Simulation summary

r²SCAN gives BaSrAl (space group I4mm) a Ba magnetic moment of 0.05 Bohr magnetons and an Al magnetic moment of -0.04 Bohr magnetons. r²SCAN gives BaNi5Ge3 (space group Cmcm) an unscreened free-carrier plasma energy ħω_p of 2.71 eV, a smallest eigenvalue of the unscreened plasma frequency tensor of 2.43 eV, an energy of the lowest-lying plasmon of 13.12 eV, a plasmonic FOM (−Re ε/Im ε) at 633 nm of 0.36, a solar absorptivity of the opaque material of 41 % and a visible light transmission (VLT) through a 10 nm film of 30 %. r²SCAN gives Ca2Zn10Al (space group Pnnm) a per-atom electron population of the occupied Zn(3d) states of 10, an occupied Zn 3d band centre relative to EF of -7.77 eV, a per-atom electron population of the occupied Al(3p) states of 3.7 and an occupied Al 3p band centre relative to EF of -3.45 eV. r²SCAN predicts that La2IrPdP2O2 (space group P-4m2) has a formation energy from the elements of -2.11 eV/atom. r²SCAN gives LaPt2In3 (space group P6/mmm) a mean Bader effective charge QB of La of 1.58 e, a mean Bader effective charge QB of Pt of -1.15 e and a mean Bader effective charge QB of In of 0.24 e. r2SCAN+rVV10 gives RuH2Cl6 (space group C2/c) a mean Bader effective charge QB of Ru of 1.38 e, a mean Bader effective charge QB of H of 0.36 e and a mean Bader effective charge QB of Cl of -0.35 e. r²SCAN gives HfTiMoCu (space group F-43m) a per-atom electron population of the occupied Cu(3d) states of 9.6 and an occupied Cu 3d band centre relative to EF of -3.63 eV. r2SCAN+rVV10 predicts that Ba3Zn2Bi4 (space group C2/m) has a per-atom electron population of the occupied Ba(5p) states of 6.0, an occupied Ba 5p band centre relative to EF of -14.12 eV, a per-atom electron population of the occupied Zn(3d) states of 10, an occupied Zn 3d band centre relative to EF of -7.52 eV, a per-atom electron population of the occupied Bi(6s) states of 1.9 and an occupied Bi 6s band centre relative to EF of -10.81 eV.